{"formula": "SbBiO4", "sg": "No. 63", "xc": "GGA-PBEsol", "remark": "doubtful: it includes the strain energy of another functional's geometry", "E_form [eV atom⁻¹]": -1.37}
{"formula": "YLuSi2O7", "sg": "No. 5", "case": "-1.6% strain applied along the [001] axis", "xc": "r²SCAN", "longest Y bond length in the first coordination shell [Å]": 2.340, "mean transverse strain ε_trans [%]": 0.555}